Calculated properties

DFT-r2SCAN gives EuAgTeF (#129) (at the lattice parameters of EuAgSeF) a net magnetization of 1.75 μB per atom.